amorphous In-Zn mixed oxide with a molar In-to-Zn ratio of 1:5, O atom (bonded to 4 Zn; 3.64 Å from the defect) at interstitial H (charge -1; as a hydroxyl; nearest metals Zn at 2.4 Å, Zn at 2.4 Å, Zn at 2.6 Å, Zn at 2.8 Å and In at 2.9 Å)
functional: r2SCAN
remark: such values missed their lab check; a learned potential made the glass; it may ionize in a larger cell; metals trap two of the electrons, and in HSE06 such forms are almost never as stable as charge +1
¹⁷O quadrupolar coupling constant C_Q: -3.88 MHz
electric field gradient asymmetry parameter: 0.12

In-Ga-Zn oxide (amorphous, 2:3:1 metal atomic ratio), O atom (bonded to 1 In and 2 Ga; 2.69 Å from the defect) at an O vacancy with one H 3.0 Å away (charge -1; as H on metal; the missing O was bonded to 2 Ga and 1 Zn; the metals nearest to the vacant site are Zn at 1.8 Å, In at 2.0 Å, In at 2.5 Å, Ga at 3.3 Å and Ga at 3.5 Å)
functional: LAK on r2SCAN geometries
remark: such values missed their lab check; a learned potential made the glass; metals trap two of the electrons, and in HSE06 such forms are almost never as stable as charge +1; includes a lasting rearrangement of the glass
¹⁷O quadrupolar coupling constant C_Q: 5.03 MHz

amorphous Ga-Zn mixed oxide with a molar Ga-to-Zn ratio of 1:1, O atom (bonded to 2 Ga and 1 Zn; 3.07 Å from the defect) at an O vacancy (charge 0; the missing O was bonded to 2 Ga and 1 Zn; nearest metals Ga at 1.2 Å, Ga at 1.7 Å, Zn at 2.7 Å, Ga at 3.1 Å and Zn at 3.3 Å)
functional: LAK on r2SCAN geometries
remark: such values missed their lab check; a learned potential made the glass
¹⁷O quadrupolar coupling constant C_Q: 4.42 MHz

amorphous In-Ga-Zn oxide (In:Ga:Zn = 10:1:1), O atom (bonded to 3 In and 1 Zn; 2.90 Å from the defect) at an O vacancy (charge +2; the missing O was bonded to 2 In and 1 Ga; nearest metals Ga at 1.3 Å, In at 2.4 Å, In at 2.5 Å, Zn at 2.9 Å and In at 3.3 Å)
functional: HSE06 on r2SCAN geometries
remark: such values missed their lab check; a learned potential made the glass; includes a lasting rearrangement of the glass
¹⁷O quadrupolar coupling constant C_Q: -1.41 MHz

amorphous In-Ga mixed oxide with a molar In-to-Ga ratio of 2:1, O atom (bonded to 2 In and 2 Ga; to 1 In and 2 Ga without the defect; 2.85 Å from the defect) at an O vacancy with one H 2.6 Å away (charge -1; as H on metal; the missing O was bonded to 2 In and 1 Ga; the metals nearest to the vacant site are In at 1.4 Å, In at 1.9 Å, Ga at 2.2 Å, In at 3.4 Å and In at 3.4 Å)
functional: r2SCAN
remark: such values missed their lab check; a learned potential made the glass; metals trap two of the electrons, and in HSE06 such forms are almost never as stable as charge +1
¹⁷O quadrupolar coupling constant C_Q: 2.46 MHz
electric field gradient asymmetry parameter: 0.54

amorphous Ga-Zn mixed oxide with a molar Ga-to-Zn ratio of 1:5, O atom (bonded to 2 Ga and 1 Zn; 3.14 Å from the defect) at interstitial H (charge -1; as H on metal; nearest metals Zn at 1.5 Å, Zn at 2.0 Å, Zn at 2.7 Å, Zn at 2.8 Å and Zn at 3.0 Å)
functional: r2SCAN
remark: such values missed their lab check; a learned potential made the glass; usually not the lowest form at this charge
¹⁷O quadrupolar coupling constant C_Q: 5.22 MHz
electric field gradient asymmetry parameter: 0.63

amorphous In-Ga-Zn oxide (In:Ga:Zn = 1:3:2), O atom (bonded to 3 Ga and 1 Zn; 2.92 Å from the defect) at an O vacancy (charge 0; the missing O was bonded to 1 Ga and 3 Zn; nearest metals Zn at 1.2 Å, Ga at 1.4 Å, Zn at 3.0 Å, Zn at 3.2 Å and Ga at 3.2 Å)
functional: LAK on r2SCAN geometries
remark: such values missed their lab check; a learned potential made the glass; includes a lasting rearrangement of the glass
¹⁷O quadrupolar coupling constant C_Q: 2.70 MHz

amorphous In-Zn mixed oxide with a molar In-to-Zn ratio of 1:2, O atom (bonded to 1 In and 3 Zn; 3.12 Å from the defect) at an O vacancy holding two H (charge 0; as two H on metals; the missing O was bonded to 2 In and 2 Zn; nearest metals Zn at 1.9 Å, In at 2.4 Å, Zn at 2.6 Å, In at 2.8 Å and Zn at 3.0 Å)
functional: r2SCAN
remark: such values missed their lab check; a learned potential made the glass
¹⁷O quadrupolar coupling constant C_Q: -3.09 MHz
electric field gradient asymmetry parameter: 0.85

In-Ga-Zn oxide (amorphous, 3:2:1 metal atomic ratio), O atom (bonded to 1 In, 1 Ga and 2 Zn at 1.86 to 2.46 Å), defect-free, melt-quenched sample 4
functional: HSE06 on r2SCAN geometries
remark: such values missed their lab check; a learned potential made the glass
¹⁷O quadrupolar coupling constant C_Q: 4.09 MHz

amorphous Ga-Zn mixed oxide with a molar Ga-to-Zn ratio of 2:1, O atom (bonded to 2 Ga at 1.79 to 1.83 Å), defect-free, melt-quenched sample 3
functional: r2SCAN
remark: such values missed their lab check; a learned potential made the glass
¹⁷O quadrupolar coupling constant C_Q: -5.60 MHz
electric field gradient asymmetry parameter: 0.61

amorphous In-Zn mixed oxide with a molar In-to-Zn ratio of 2:1, O atom (bonded to 4 In; 2.63 Å from the defect) at an O vacancy (charge 0; the missing O was bonded to 3 In and 1 Zn; nearest metals In at 1.2 Å, In at 2.2 Å, In at 2.4 Å, Zn at 2.6 Å and In at 3.6 Å)
functional: r2SCAN
remark: such values missed their lab check; a learned potential made the glass; it may ionize in a larger cell
¹⁷O quadrupolar coupling constant C_Q: -1.92 MHz
electric field gradient asymmetry parameter: 0.59

In-Ga-Zn oxide (amorphous, 1:1:4 metal atomic ratio), O atom (bonded to 2 In and 2 Zn; to 2 In and 1 Zn without the defect; 3.46 Å from the defect) at an O vacancy with one H 3.8 Å away (charge -1; as H on metal; the missing O was bonded to 1 In, 1 Ga and 2 Zn; the metals nearest to the vacant site are Zn at 1.6 Å, In at 1.6 Å, Zn at 2.1 Å, Zn at 2.4 Å and Ga at 2.9 Å)
functional: LAK on r2SCAN geometries
remark: such values missed their lab check; a learned potential made the glass; it may ionize in a larger cell; metals trap two of the electrons, and in HSE06 such forms are almost never as stable as charge +1; the sign means little, as η is near 1
¹⁷O quadrupolar coupling constant C_Q: 1.34 MHz

a-InGaZnO$_{4}$ obtained at a quenching rate of 3 K ps⁻¹, O atom (bonded to 2 In and 1 Ga; 3.84 Å from the defect) at an O vacancy (charge +2; the missing O was bonded to 1 Ga and 2 Zn; nearest metals Zn at 2.1 Å, Ga at 2.1 Å, Zn at 2.9 Å, In at 2.9 Å and Ga at 3.1 Å)
functional: r2SCAN
remark: such values missed their lab check; a learned potential made the glass; includes a lasting rearrangement of the glass
¹⁷O quadrupolar coupling constant C_Q: 4.65 MHz
electric field gradient asymmetry parameter: 0.12

amorphous In-Ga mixed oxide with a molar In-to-Ga ratio of 1:5, O atom (neighbours Ga at 1.86 Å (which has 4 O), Ga at 2.00 Å (5 O), Ga at 2.05 Å (5 O), In at 2.42 Å (6 O); 2.88 Å from the defect) at interstitial H (charge -1; as H on metal; nearest metals Ga at 1.9 Å, In at 1.9 Å, Ga at 3.0 Å, Ga at 3.2 Å and Ga at 3.5 Å)
functional: HSE06 on r2SCAN geometries
remark: such values missed their lab check; a learned potential made the glass; usually not the lowest form at this charge
¹⁷O quadrupolar coupling constant C_Q: 2.83 MHz
electric field gradient asymmetry parameter: 0.61

amorphous In-Zn oxide (In:Zn = 5:1), O atom (bonded to 4 In; to 3 In without the defect; 2.73 Å from the defect) at an O vacancy holding one H (charge -1; as H on metal; the missing O was bonded to 4 In; nearest metals In at 1.7 Å, In at 2.4 Å, In at 2.4 Å, In at 2.8 Å and Zn at 3.4 Å)
functional: r2SCAN
remark: such values missed their lab check; a learned potential made the glass; metals trap two of the electrons, and in HSE06 such forms are almost never as stable as charge +1
¹⁷O quadrupolar coupling constant C_Q: -2.01 MHz
electric field gradient asymmetry parameter: 0.78

amorphous Ga-Zn mixed oxide with a molar Ga-to-Zn ratio of 5:1, O atom (bonded to 2 Ga and 1 Zn; 2.99 Å from the defect) at an O vacancy (charge +2; the missing O was bonded to 3 Ga; nearest metals Ga at 2.0 Å, Ga at 2.2 Å, Ga at 2.2 Å, Ga at 3.1 Å and Ga at 3.6 Å)
functional: r2SCAN
remark: such values missed their lab check; a learned potential made the glass
¹⁷O quadrupolar coupling constant C_Q: 5.35 MHz
electric field gradient asymmetry parameter: 0.46

amorphous In-Ga mixed oxide with a molar In-to-Ga ratio of 1:2, O atom (bonded to 3 Ga; to 4 Ga without the defect; 3.40 Å from the defect) at interstitial H (charge -1; as H on metal; nearest metals In at 1.7 Å, In at 2.3 Å, Ga at 3.0 Å, In at 3.1 Å and Ga at 3.1 Å)
functional: HSE06 on r2SCAN geometries
remark: such values missed their lab check; a learned potential made the glass; usually not the lowest form at this charge
¹⁷O quadrupolar coupling constant C_Q: 3.39 MHz

amorphous In-Zn mixed oxide with a molar In-to-Zn ratio of 1:3, O atom (bonded to 4 Zn; 3.45 Å from the defect) at an O vacancy (charge +2; the missing O was bonded to 1 In and 3 Zn; nearest metals Zn at 2.1 Å, Zn at 2.1 Å, In at 2.5 Å, Zn at 2.8 Å and In at 3.3 Å)
functional: LAK on r2SCAN geometries
remark: such values missed their lab check; a learned potential made the glass
¹⁷O quadrupolar coupling constant C_Q: -1.77 MHz

In-Ga-Zn oxide (amorphous, 5:1:3 metal atomic ratio), O atom (bonded to 1 In and 2 Ga; 2.80 Å from the defect) at interstitial H (charge +1; as a hydroxyl; nearest metals Ga at 2.3 Å, In at 2.5 Å, Ga at 2.8 Å, In at 2.9 Å and Zn at 3.0 Å)
functional: LAK on r2SCAN geometries
remark: such values missed their lab check; a learned potential made the glass; includes a lasting rearrangement of the glass
¹⁷O quadrupolar coupling constant C_Q: 4.07 MHz

amorphous Ga-Zn mixed oxide with a molar Ga-to-Zn ratio of 1:2, O atom (bonded to 1 Ga and 2 Zn; 3.10 Å from the defect) at an O vacancy holding two H (charge +2; as one H on metal and a hydroxyl; the missing O was bonded to 1 Ga and 3 Zn; nearest metals Zn at 1.7 Å, Zn at 2.0 Å, Zn at 2.9 Å, Ga at 3.0 Å and Zn at 3.1 Å)
functional: HSE06 on r2SCAN geometries
remark: such values missed their lab check; a learned potential made the glass; includes a lasting rearrangement of the glass
¹⁷O quadrupolar coupling constant C_Q: 4.04 MHz

amorphous In-Ga-Zn oxide (In:Ga:Zn = 1:4:1), O atom (bonded to 1 In, 1 Ga and 2 Zn; 3.88 Å from the defect) at interstitial H (charge +1; as a hydroxyl; nearest metals Ga at 2.4 Å, Zn at 2.5 Å, In at 2.6 Å, In at 2.8 Å and Zn at 3.4 Å)
functional: LAK on r2SCAN geometries
remark: such values missed their lab check; a learned potential made the glass
¹⁷O quadrupolar coupling constant C_Q: 4.08 MHz

amorphous In-Ga oxide (In:Ga = 1:1), O atom (bonded to 1 In and 3 Ga; 3.16 Å from the defect) at an O vacancy (charge 0; the missing O was bonded to 3 In and 1 Ga; nearest metals Ga at 1.6 Å, In at 2.1 Å, In at 2.3 Å, In at 2.6 Å and In at 3.2 Å)
functional: HSE06 on r2SCAN geometries
remark: such values missed their lab check; a learned potential made the glass
¹⁷O quadrupolar coupling constant C_Q: -1.69 MHz

In-Ga-Zn oxide (amorphous, 1:2:1 metal atomic ratio), O atom (bonded to 2 Ga and 1 Zn; 2.65 Å from the defect) at an O vacancy (charge +2; the missing O was bonded to 2 In, 1 Ga and 1 Zn; nearest metals In at 2.3 Å, In at 2.5 Å, Ga at 2.5 Å, Zn at 2.5 Å and In at 3.3 Å)
functional: r2SCAN
remark: such values missed their lab check; a learned potential made the glass
¹⁷O quadrupolar coupling constant C_Q: 5.18 MHz
electric field gradient asymmetry parameter: 0.49

amorphous In2O3, O atom (bonded to 2 In; to 3 In without the defect; 1.49 Å from the defect) at interstitial H (charge -1; as a hydroxyl; nearest metals In at 2.3 Å, In at 2.7 Å, In at 2.7 Å, In at 2.8 Å and In at 3.1 Å)
functional: LAK on r2SCAN geometries
remark: such values missed their lab check; a learned potential made the glass; it may ionize in a larger cell; metals trap two of the electrons, and in HSE06 such forms are almost never as stable as charge +1; includes a lasting rearrangement of the glass
¹⁷O quadrupolar coupling constant C_Q: -3.88 MHz